PBEsol on HSE06 geometries run on zincblende gallium monoarsenide [F-43m, No. 216], point defect W_Ga, net charge +1, total spin 1, approximate point group Td finished: net spin on all the As atoms = 0.24 electrons, net spin on all the Ga atoms = 0.34 electrons, net spin on all the W atoms = 1.41 electrons